- amorphous indium gallium oxide with an atomic In:Ga ratio of 1:2, O atom (bonded to 2 In and 1 Ga at 1.82 to 2.12 Å), melt-quench model no. 4, without defects: LAK on r²SCAN geometries (remark: such values missed their lab check; a learned potential made the glass) quadrupole coupling C_Q of ¹⁷O 4.66 MHz
- amorphous InGaZnO_x (In/Ga/Zn molar ratio 1/3/2), O atom (neighbours Zn at 1.89 Å (which has 4 O), Ga at 1.90 Å (5 O), Ga at 1.99 Å (3 O); 3.13 Å from the defect) at an O vacancy holding one H (charge -1; as H on metal; the missing O was bonded to 2 Ga and 1 Zn; nearest metals Ga at 1.5 Å, Ga at 1.6 Å, Zn at 2.0 Å, Ga at 3.5 Å and Zn at 3.5 Å): LAK ΔSCF on r²SCAN geometries (remark: not checked against measurements; a learned potential made the glass; metals trap two of the electrons, and in HSE06 such forms are almost never as stable as charge +1; without the cell's charged background, about 0.2 eV higher per unit of positive charge) core-level O 1s binding-energy shift (relative to its element's mean in the defect-free film) -0.78 eV
- BH3* → BH2* + H* on Mo(321) already carrying 3.0 × 10¹⁴ (CH3)3CN/cm², surface cell area 1.67 nm²: RPBE//rev-vdW-DF2 (remark: the layer rearranges into a lower form than its reference; the layer has a lower arrangement that the search missed; counts from the reactant's rearranged layer; the search may have missed a lower arrangement of the layer) activation barrier from the adsorbed reactant 0.02 eV, reverse activation barrier from the separately adsorbed products 0.75 eV
- amorphous InGaZnO_x (In/Ga/Zn molar ratio 1/4/1), In atom (bonded to 5 O; to 6 O without the defect; 3.15 Å from the defect) at interstitial H (charge +1; as a hydroxyl; nearest metals Ga at 2.4 Å, Ga at 2.4 Å, Zn at 2.4 Å, Ga at 2.8 Å and Zn at 3.1 Å): r2SCAN (remark: not checked against measurements; a learned potential made the glass; without the cell's charged background, about 0.2 eV higher per unit of positive charge; with the core hole its sign may differ) initial-state In 1s binding-energy shift (relative to its element's mean in the defect-free film) 0.60 eV, initial-state In 1s binding-energy shift (relative to the same atom without the defect) 0.31 eV
- *SiH4 → *SiH3 + *H on Rh(111) predosed with fluorine to 11.9 atoms nm⁻², surface cell area 1.01 nm²: harmonic transition-state theory on optB88-vdW//rev-vdW-DF2 (remark: the same calculation in rev-vdW-DF2 missed its lab check on clean surfaces' barriers) log10 of the reaction probability per collision from the gas (300 °C, if the layer doesn't block it) -2.1
- reaction 5 MoI4(g) + 3 SiCl4(g) + 6 H2(g) → Mo5Si3(s) + 10 I2(g) + 12 HCl(g): optB88-vdW//rev-vdW-DF2 (remark: this method missed its lab check, putting depositions too far uphill) electronic reaction energy 12.69 eV, reaction free energy with each gas at 1 bar (200 °C) 7.86 eV, reaction free energy with each gas at 1 bar (300 °C) 6.89 eV, reaction free energy with each gas at 1 bar (400 °C) 5.94 eV
- monoclinic O2Zr, nickel substituting for zirconium, total magnetization (μB): 1 for q = -1, 2 for q = -2: DD-r²SCAN (remark: the host also self-traps holes; such values missed their lab check) vertical emission energy if radiative (hole capture at charge -2) 0.57 eV, vertical photoionization energy (hole release from charge -1) 2.81 eV
- BSG oxide with a 4:15 B-to-Si atomic ratio (simulation cell Si30B8O72), one triplet O2 molecule, at one cell's bottleneck, in a ring of 6 Si, 2 B and 8 O atoms, centred 2.05 Å from the nearest atom of the undisturbed glass, closest contact O to O 2.43 Å, at the transition state: r²SCAN+rVV10 (remark: the glass is a bond-switching model; the search can miss sites where the gas takes an electron or reacts) harmonic wavenumber of the guest with the glass held still (highest mode) 1620 cm-1, harmonic wavenumber of the guest with the glass held still (2nd highest mode) 300 cm-1, harmonic wavenumber of the guest with the glass held still (3rd highest mode) 250 cm-1, harmonic wavenumber of the guest with the glass held still (4th highest mode) 160 cm-1, harmonic wavenumber of the guest with the glass held still (5th highest mode) 120 cm-1
- Al(C2H5)3 adsorbed on Al-terminated γ-TiAl(110) precovered with 8.8 CH3 per nm², surface cell area 1.37 nm²: optB88-vdW//rev-vdW-DF2 (remark: the same calculation in rev-vdW-DF2 missed its lab check on clean surfaces; the surface itself rearranges; the layer has a lower arrangement that the search missed; the search may have missed a lower arrangement of the layer; may include a further rebuilding of the surface; the layer is metastable) adsorption energy (negative if bound) -0.84 eV
- Al replacing Zr near the interface of an amorphous ZrO2 layer on amorphous Al2O3, 0.7 Å from interface 1 in a-ZrO2, coordinated by 7 O: HSE06 (remark: one site in one model; a metastable level; includes a wider rearrangement of the stack; not converged with the cell's size; this method missed its lab check) transition level above valence band of amorphous ZrO2 (0/-1) 0.64 eV, transition level below conduction band of amorphous ZrO2 (0/-1) 4.42 eV, transition level above valence band of amorphous Al2O3 (0/-1) 0.69 eV, transition level below conduction band of amorphous Al2O3 (0/-1) 4.75 eV
- α-cristobalite SiO2(101) with 4.9 Q³ silanols/nm², N atom (in C4H13N2O3Si; bonded to 2 C and Si) of the adsorbed product of the step O-SiH(NMe2)2* + O3 → O-Si(NMe2)2(OOOH)* (earlier: SiH(NMe2)3 binds at O-H and loses NMe2 as HNMe2), surface coverage 0.61 nm⁻²: HSE06 ΔSCF on r²SCAN+rVV10 geometries (remark: its lab check passed, but had no case like this; the product may have lower forms) core-level N 1s binding energy (from the vacuum level of the adsorbate-free surface, calibrated to one measured line) 404.36 eV
- uncovered (111) face of copper, N atom (bonded to 2 C and Si, and to Cu of the surface) of intact adsorbed SiH3(NEt2), surface coverage 1.14 nm⁻²: RPBE ΔSCF on r²SCAN+rVV10 geometries (remark: not checked against measurements) core-level N 1s binding-energy shift (relative to N bonded to 2 C and Si in gaseous SiH3(NEt2), after adding the adsorbate-free surface's work function) -0.55 eV
- HF2⁻ attack on a Ti(OH)3-OTi(OH)3 cluster representing TiO2 with Ti–O bond rupture in aqueous medium, no extra explicit H2O, [etchant] = 1 M, pathway where the new group coordinates to the metal first: PBE0-D3(BJ)/SMD//B3LYP-D4 (remark: this method missed its lab check; the metal has fewer neighbors than in many solids, so may react far more easily than its film; the metal may hold too few waters; with so few waters the barrier may be far off; ωB97M-V's barriers on metals are below measured ones; forms with a further bridge, which can be much lower, were left out) Gibbs energy barrier at 25 °C (largest rise from the reactants or any minimum reached first) 51.8 kJ/mol, log10 of the Eyring rate per bond in s⁻¹ (25 °C, 1 mol/L of etchant) 3.7
- amorphous indium zinc oxide with an atomic In:Zn ratio of 5:1, O atom (bonded to 3 In and 1 Zn; 3.16 Å from the defect) at an O vacancy holding two H (charge 0; as two H on metals; the missing O was bonded to 2 In and 1 Zn; nearest metals Zn at 2.0 Å, In at 2.2 Å, In at 2.5 Å, Zn at 2.7 Å and In at 3.5 Å): HSE06 on r²SCAN geometries (remark: such values missed their lab check; a learned potential made the glass; includes a lasting rearrangement of the glass) quadrupole coupling C_Q of ¹⁷O 3.60 MHz
- Si4O5N2 on (001)-oriented Si, Si atom (bonded to 1 H at 1.48 Å, 1 N at 1.71 Å and 2 Si at 2.32 to 2.33 Å; bonded to the added H; 1.3 Å into the Si from the interface) at interstitial H (charge +1; 0.1 Å into the Si from the interface) in a stack: r²SCAN ΔSCF on HSE06 geometries (remark: atoms' shifts narrowly missed their lab check; one small model of the interface; includes a wider rearrangement of the stack; atoms move off their sites; the frozen core made Si's shifts 12% too large in test molecules) core-level Si 2p binding-energy shift (relative to the same atom without the defect) -0.63 eV
- 4H-SiC (P63mc), C on Si's site next to N on C's site, 4H polytype, charge 0, Cs symmetry, local vibrational mode: the 3rd highest of 3, mostly of atoms other than the defect's C and N, in a phonon gap: r2SCAN share of the mode's kinetic energy (on a C 1.57 Å from the defect's C, the higher in share of 2 such) 0.26, share of the mode's kinetic energy (on a C 1.57 Å from the defect's C, the lower in share of 2 such) 0.24, share of the mode's kinetic energy (on a C 1.58 Å from the defect's C) 0.16
- rutile O2Ti, aluminum substituting for titanium adjacent to fluorine substituting for oxygen, charge -1, spin 1/2, about C1 symmetry, nucleus: O with 3 Ti at 1.88 to 2.04 Å, 2.04 Å from the atom with the most spin, mean of 2 alike: DD-PBE0 on HSE06 geometries isotropic ¹⁷O hyperfine coupling a 4.61 MHz, axial ¹⁷O hyperfine coupling b (A∥ = a + 2b) -2.11 MHz, quadrupole coupling eQVzz/h of ¹⁷O 1.24 MHz, net spin on the atom (in its Voronoi cell) 0.012 electrons
- the reaction Ni(CH2CHCH2)* + H* → Ni* + CH3CHCH2* on Al-terminated NiAl(100): optB88-vdW//rev-vdW-DF2 (remark: the same calculation in rev-vdW-DF2 missed its lab check; a lower minimum lies just before the saddle) activation barrier from the separately adsorbed reactants 1.33 eV
- wurtzite AlN, platinum substituting for aluminum, charge 0, spin 3/2, about C3v symmetry, nucleus: Al with 4 N at 1.88 to 1.89 Å, 3.14 Å from the atom with the most spin, mean of 3 alike: PBEsol on HSE06 geometries quadrupole coupling eQVzz/h of ²⁷Al 2.41 MHz, net spin on the atom (in its Voronoi cell) 0.011 electrons
- Y–O bond cleavage in Y(OH)F(H2O)-OY(OH)2(H2O) (a cluster model of Y2O3) by HF together with H3O⁺ in aqueous solution, with 3 extra waters treated explicitly, 1 mol L⁻¹ preassembled etchant, metal first coordinates the incoming group: LC-ωPBE-D3(BJ)/SMD//B3LYP-D4 (remark: this method missed its lab check; the change with temperature is unreliable; the metal has fewer neighbors than in many solids, so may react far more easily than its film; the metal may hold too few waters; ωB97M-V's barriers on metals are below measured ones; forms with a further bridge, which can be much lower, were left out) log10 of the Eyring rate per bond in s⁻¹ (80 °C, 1 mol/L of preassociated etchant) 6.6
- CH3CHI* on hfac-precovered Ir(111) (1.9 hfac/nm²), 1.61 nm² cell, hfac: hexafluoroacetylacetonate: r²SCAN+rVV10//rev-vdW-DF2 (remark: the same calculation in rev-vdW-DF2 missed its lab check on clean surfaces) formation energy (against CH4(g), HI(g) and H2(g)) 0.39 eV
- amorphous indium gallium oxide with an atomic In:Ga ratio of 2:1, O atom (bonded to 4 In; 2.99 Å from the defect) at an O vacancy (charge +2; the missing O was bonded to 2 In and 1 Ga; nearest metals Ga at 1.9 Å, In at 2.5 Å, In at 2.8 Å, In at 3.2 Å and In at 3.6 Å): r2SCAN (remark: such values missed their lab check; a learned potential made the glass; includes a lasting rearrangement of the glass) quadrupole coupling C_Q of ¹⁷O -1.64 MHz, field-gradient asymmetry η 0.72
- reactant adduct in the vapor-phase protolysis step TaH2F3 + H2 → TaH3F2 + HF, calculated as a singlet: ωB97X-D3(BJ) Ta-F distance (bond that the reaction breaks) 1.88 Å, Ta-F Mayer bond order (bond that the reaction breaks) 1.07, H-H distance (bond that the reaction breaks) 0.80 Å, H-H Mayer bond order (bond that the reaction breaks) 0.70, Ta-H distance (bond that the reaction forms) 2.10 Å, Ta-H Mayer bond order (bond that the reaction forms) 0.24
- H-terminated Ge(111) with one H per top-layer Ge atom, etch step (*Ge)3GeI + I2(g) → (*Ge)2GeI2 + *GeI (I2 breaking the Ge-Ge back bond), 1.25 nm² surface cell: RPBE//r²SCAN+rVV10 (remark: not checked against measurements; a ligand bridges two atoms, which the equation doesn't show; other bonds change too) reaction energy (from the separated reactants to the product) 1.85 eV
- non-crystalline silicon oxycarbide containing 9 atom % C but no H (simulation cell Si42C10O64), reaction Si-C + H2S → Si-SH + H-C of one molecule with one Si-C bond, at a 1.93 Å scissile bond chosen as representative, where the attacked silicon has 2 O and 2 C ligands and the leaving carbon binds 4 Si, its other bonds at 108°, 111° and 127° to this one: transition-state theory on r²SCAN+rVV10 (remark: not checked against measurements; the glass is a bond-switching model; rough, as the saddle's unstable mode wasn't resolved; no tunnelling or back reaction) log10 of the prefactor in s⁻¹ (including the zero-point term, 900 °C) 9.6
- amorphous InGaZnO4 of low density (4.75 g/cm³), Zn atom (bonded to 4 O; to 3 O without the defect; 2.58 Å from the defect) at interstitial H (charge +1; as a hydroxyl; nearest metals Ga at 2.4 Å, Zn at 2.6 Å, In at 2.7 Å, Ga at 3.2 Å and Zn at 3.3 Å): HSE06 on r²SCAN geometries (remark: such values missed their lab check; a learned potential made the glass; includes a lasting rearrangement of the glass) quadrupole coupling C_Q of ⁶⁷Zn -40.2 MHz
- wurtzite OZn, silver substituting for zinc adjacent to magnesium substituting for zinc, charge 0, spin 1/2, about C1 symmetry, nucleus: O with 3 Zn at 1.94 to 1.99 Å and 1 Ag at 2.08 Å, 2.08 Å from the atom with the most spin: PBEsol on HSE06 geometries isotropic ¹⁷O hyperfine coupling a -11.5 MHz, axial ¹⁷O hyperfine coupling b (A∥ = a + 2b) -22.4 MHz, quadrupole coupling eQVzz/h of ¹⁷O -1.68 MHz, net spin on the atom (in its Voronoi cell) 0.141 electrons
- amorphous indium zinc oxide with an atomic In:Zn ratio of 1:2, Zn atom (bonded to 6 O at 2.00 to 2.36 Å), melt-quench model no. 3, without defects: r²SCAN with semicore states (remark: such values missed their lab check; a learned potential made the glass; the sign means little, as η is near 1) quadrupole coupling C_Q of ⁶⁷Zn -10.8 MHz
- splitting of surface-bound Ta(CH3)3(NH2)Cl2 into surface-bound Ta(CH3)2(NH2)Cl2 and CH3 on the nitrogen-terminated (10-11) face of the epsilon phase of TaN: optB88-vdW//rev-vdW-DF2 (remark: this method puts whole depositions too far uphill; a bond is so stretched that an adsorbate may be little more than its pieces; a pose with a barely broken bond is lower) reaction energy (each species adsorbed separately) -2.06 eV
- Al3V (I4/mmm), D0₂₂-type, [110] shear on (001), only the resolved shear stress nonzero: r2SCAN (remark: run without spin, though a magnetic state lies lower at the highest stress) lowest phonon frequency (over a small supercell's wavevectors without the translations, negative if imaginary, at 14% shear strain) 3.08 THz, lowest phonon frequency (over a small supercell's wavevectors without the translations, negative if imaginary, at 17.5% shear strain) 1.82 THz
- C6H6 surface species on C54-TiSi2(131) with Si and Ti in the outermost layer (axis lengths a < b < c): r²SCAN+rVV10//rev-vdW-DF2 (remark: the same calculation in rev-vdW-DF2 missed its lab check) adsorption energy (negative if bound) -1.47 eV, formation energy (against CH4(g) and H2(g)) 5.80 eV
- KO3Ta (Pm-3m), cubic perovskite, uniaxial tension along [110], lateral stresses relaxed: r2SCAN (remark: run without spin, though a magnetic state lies lower at the highest stress; past the first instability in r2SCAN) transverse strain (along [001], at 1% tensile strain) -0.1 %, transverse strain (along [001], at 2.5% tensile strain) -0.3 %, transverse strain (along [001], at 5% tensile strain) -0.5 %, transverse strain (along [001], at 7.5% tensile strain) -0.8 %, transverse strain (along [001], at 10% tensile strain) -1.0 %, transverse strain (along [001], at 12.5% tensile strain) -1.2 %